First-principles data

According to r2SCAN, LaCoRuB₂ in I4̄m2 has an occupation n_5d per La atom of 1.9, an occupied La 5d band center relative to the Fermi level of -2.70 eV, an occupation n_4f per La atom of 0.2, an occupied La 4f band center relative to the Fermi level of -2.07 eV, an occupation n_3d per Co atom of 7.8 and an occupied Co 3d band center relative to the Fermi level of -1.77 eV.

At the r2SCAN+U level, NpO₂ in Fm3̄m shows an occupation n_6d per Np atom of 1.3, an occupied Np 6d band centre relative to the VBM of -4.22 eV, an occupation n_5f per Np atom of 3.7, an occupied Np 5f band centre relative to the VBM of -0.97 eV, an occupation n_2p per O atom of 4.7 and an occupied O 2p band centre relative to the VBM of -3.27 eV.

At the r2SCAN+rVV10 level, C₉H₂₁O₄P in P6₃ shows an occupation n_2p per C atom of 3.1, an occupied C 2p band centre relative to the VBM of -4.30 eV, an occupation n_1s per H atom of 0.7, an occupied H 1s band centre relative to the VBM of -4.78 eV, an occupation n_3p per P atom of 1.9 and an occupied P 3p band centre relative to the VBM of -4.97 eV.

At the r2SCAN level, Hf₂PTe in P6₃/mmc shows an occupation n_5p per Te atom of 4.4 and an occupied Te 5p band center relative to the Fermi level of -4.58 eV.

According to r2SCAN, SrSn₂Ge₂ in P3̄m1 has an occupation n_4p per Ge atom of 3.1 and an occupied Ge 4p band center relative to the Fermi level of -3.09 eV.

At the r2SCAN level, Pd8AgGe2 in Immm shows an occupation n_4p per Ge atom of 2.6 and an occupied Ge 4p band center relative to the Fermi level of -4.29 eV.

According to r2SCAN, PdCr3S6 in R-3 has an occupation n_4d per Pd atom of 8.7, an occupied Pd 4d band center relative to the Fermi level of -3.74 eV, an occupation n_3d per Cr atom of 4.8, an occupied Cr 3d band center relative to the Fermi level of -2.47 eV, an occupation n_3p per S atom of 4.6 and an occupied S 3p band center relative to the Fermi level of -3.44 eV.

According to r2SCAN+U, CsPu₃F₁₀ in C2/m has an occupation n_2p per F atom of 5.5 and an occupied F 2p band centre relative to the VBM of -5.43 eV.

According to r2SCAN+U, BeFeGe₂O₆ in C2/c has an occupation n_2p per O atom of 5.1 and an occupied O 2p band centre relative to the VBM of -4.27 eV.

According to r2SCAN, Y2Ru2Zn in C2/c has an occupation n_4d per Y atom of 2.0, an occupied Y 4d band center relative to the Fermi level of -2.07 eV, an occupation n_4d per Ru atom of 7.6, an occupied Ru 4d band center relative to the Fermi level of -2.02 eV, an occupation n_3d per Zn atom of 9.9 and an occupied Zn 3d band center relative to the Fermi level of -7.04 eV.

According to r2SCAN, KAu(SeO₄)₂ in C2/m has an occupation n_2p per O atom of 4.8 and an occupied O 2p band centre relative to the VBM of -2.50 eV.

At the r2SCAN level, Ba₂Rh₃IrGe₄ in P4̄m2 shows an occupation n_5p per Ba atom of 6.0, an occupied Ba 5p band center relative to the Fermi level of -13.85 eV, an occupation n_4d per Rh atom of 8.4, an occupied Rh 4d band center relative to the Fermi level of -2.94 eV, an occupation n_5d per Ir atom of 8.1 and an occupied Ir 5d band center relative to the Fermi level of -3.15 eV.

At the r2SCAN level, Nb3Fe8Ga in P3m1 shows an occupation n_4p per Ga atom of 2.7 and an occupied Ga 4p band center relative to the Fermi level of -3.59 eV.

At the r2SCAN level, Sc6In3Ga in P21/m shows an occupation n_4s per Ga atom of 1.3, an occupied Ga 4s band center relative to the Fermi level of -6.49 eV, an occupation n_4p per Ga atom of 2.7 and an occupied Ga 4p band center relative to the Fermi level of -2.07 eV.

At the r2SCAN level, Sr₂Ni₃PtSb₄ in P4̄m2 shows an occupation n_5p per Sb atom of 3.8 and an occupied Sb 5p band center relative to the Fermi level of -3.58 eV.

At the r2SCAN+U level, CeCmZr₂O₇ in Imma shows a number of electrons in occupied 5f states per curium atom of 7.1, an ε_5f − E_VBM (Cm, occupied states) of -2.93 eV, an occupation n_4d per Zr atom of 1.7, an occupied Zr 4d band centre relative to the VBM of -5.41 eV, an occupation n_2p per O atom of 4.9 and an occupied O 2p band centre relative to the VBM of -4.40 eV.

At the r2SCAN+rVV10 level, Tl₃Cr₂SbSe₆ in C2/m shows an occupation n_6s per Tl atom of 1.8, an occupied Tl 6s band center relative to the Fermi level of -5.65 eV, an occupation n_6p per Tl atom of 1.0, an occupation n_3d per Cr atom of 4.7, an occupied Cr 3d band center relative to the Fermi level of -2.77 eV and an occupation n_5s per Sb atom of 1.9.

At the r2SCAN+rVV10 level, CsCaHgCl5 in C2/c shows an occupation n_5p per Cs atom of 6.0, an occupied Cs 5p band centre relative to the VBM of -5.70 eV, an occupation n_5d per Hg atom of 10, an occupied Hg 5d band centre relative to the VBM of -4.96 eV, an occupation n_3p per Cl atom of 5.7 and an occupied Cl 3p band centre relative to the VBM of -1.04 eV.

According to r2SCAN, CaMo13P9 in P-6m2 has an occupation n_4d per Mo atom of 5.4, an occupied Mo 4d band center relative to the Fermi level of -3.08 eV, an occupation n_3p per P atom of 3.4 and an occupied P 3p band center relative to the Fermi level of -5.06 eV.

At the r2SCAN level, rock-salt AmP shows an occupation n_6d per Am atom of 2.0, an occupation n_5f per Am atom of 6.4, an occupied Am 5f band center relative to the Fermi level of -0.47 eV, an occupation n_3p per P atom of 3.5 and an occupied P 3p band center relative to the Fermi level of -1.68 eV.

According to r2SCAN, Cs₃Rb₂NpO₆ in C2/m has an occupation n_5f per Np atom of 3.5, an occupied Np 5f band centre relative to the VBM of -1.61 eV, an occupation n_2p per O atom of 4.8 and an occupied O 2p band centre relative to the VBM of -1.44 eV.

At the r2SCAN+rVV10 level, CsPrSiTe₄ in P2₁/m shows an occupation n_5p per Te atom of 4.5 and an occupied Te 5p band centre relative to the VBM of -1.97 eV.

At the r2SCAN level, Ba₃GaN₃ in P6₃/m shows an occupation n_2p per N atom of 4.5 and an occupied N 2p band centre relative to the VBM of -1.19 eV.

At the r2SCAN+rVV10 level, C9H9NO3 in P-1 shows an occupation n_2p per N atom of 1.9 and an occupied N 2p band centre relative to the VBM of -7.93 eV.

At the r2SCAN level, TiPd₁₄Cu in P4/mmm shows an occupation n_3d per Ti atom of 2.6, an occupied Ti 3d band center relative to the Fermi level of -2.73 eV, an occupation n_4d per Pd atom of 9.3, an occupied Pd 4d band center relative to the Fermi level of -2.64 eV, an occupation n_3d per Cu atom of 9.8 and an occupied Cu 3d band center relative to the Fermi level of -2.03 eV.

At the r2SCAN level, Li₃AgU₃Se₈ in R3̄m shows an occupation n_4d per Ag atom of 9.8, an occupied Ag 4d band centre relative to the VBM of -3.45 eV, an occupation n_6d per U atom of 2.4, an occupation n_5f per U atom of 2.9, an occupied U 5f band centre relative to the VBM of -0.89 eV and an occupation n_4p per Se atom of 4.6.

At the r2SCAN level, Sc2Ni6C in P4/mmm shows an occupation n_3d per Sc atom of 2.0, an occupied Sc 3d band center relative to the Fermi level of -2.98 eV, an occupation n_3d per Ni atom of 8.8, an occupied Ni 3d band center relative to the Fermi level of -2.37 eV, an occupation n_2p per C atom of 3.6 and an occupied C 2p band center relative to the Fermi level of -5.83 eV.

At the r2SCAN level, Sc₄Rh₃Al in P4/mmm shows an occupation n_3d per Sc atom of 1.8, an occupied Sc 3d band center relative to the Fermi level of -2.39 eV, an occupation n_4d per Rh atom of 8.4, an occupied Rh 4d band center relative to the Fermi level of -2.84 eV, an occupation n_3p per Al atom of 2.6 and an occupied Al 3p band center relative to the Fermi level of -2.50 eV.

According to r2SCAN+U, YCu3Pd4O12 in Im-3 has an occupation n_4d per Y atom of 1.1, an occupied Y 4d band center relative to the Fermi level of -4.21 eV, an occupation n_3d per Cu atom of 9.2, an occupied Cu 3d band center relative to the Fermi level of -4.34 eV, an occupation n_4d per Pd atom of 7.9 and an occupied Pd 4d band center relative to the Fermi level of -4.49 eV.

According to r2SCAN+rVV10, C₁₆H₁₂N₂S₂ in P2₁/m has an occupation n_3p per S atom of 3.9 and an occupied S 3p band centre relative to the VBM of -3.13 eV.

According to r2SCAN, Rh₂NiSn in I4/mmm has an occupation n_5p per Sn atom of 2.7 and an occupied Sn 5p band center relative to the Fermi level of -4.34 eV.

At the r2SCAN level, Yb₂Ge in Pnma shows an occupation n_5d per Yb atom of 1.6, an occupied Yb 5d band center relative to the Fermi level of -2.93 eV, an occupation n_4f per Yb atom of 13.8, an occupied Yb 4f band center relative to the Fermi level of -0.29 eV, an occupation n_4s per Ge atom of 1.2 and an occupied Ge 4s band center relative to the Fermi level of -8.44 eV.